Computed values

According to r2SCAN+rVV10 with HSE06 band edges, KNdTe2(10-11) on Cu2HgSiTe4(110) (remark: 4f levels left out) has a VBO (film − the substrate) of -0.202 eV and a CBO (film − the substrate) of 0.693 eV. At the r2SCAN+rVV10 with HSE06 band edges level, CaS(100) on TmOI(001), fit 2 (remark: 4f levels left out) shows a VBO (film − the substrate) of 1.43 eV and a CBO (film − the substrate) of 0.814 eV. According to r2SCAN+rVV10 with HSE06 band edges, LiF(100) on orthorhombic BaTiO3(100) has a VBO (film − the substrate) of -2.53 eV and a CBO (film − the substrate) of 5.81 eV. At the r2SCAN+rVV10 with HSE06 band edges level, LiF(100) on Bi12SiO20(110) shows a VBO (film − the substrate) of -3.10 eV and a CBO (film − the substrate) of 5.38 eV. According to r2SCAN+rVV10 with HSE06 band edges, RbTmO2(10-14) on Dy2O3(110) (remark: 4f levels left out) has a VBO (film − the substrate) of 0.391 eV and a CBO (film − the substrate) of 0.0152 eV. At the r2SCAN+rVV10 with HSE06 band edges level, KMgF3(100) on LaCuOS(102), fit 2 shows a VBO (film − the substrate) of -4.79 eV and a CBO (film − the substrate) of 2.15 eV. At the r2SCAN+rVV10 with HSE06 band edges level, cubic ZnS(111)B on ε-GaSe(0001), fit 2 shows a VBO (film − the substrate) of 0.00416 eV and a CBO (film − the substrate) of 1.63 eV. According to r2SCAN+rVV10 with HSE06 band edges, Fm-3m KCl(100) on P42/m PdS(001) has a VBO (film − the substrate) of -2.37 eV and a CBO (film − the substrate) of 3.35 eV.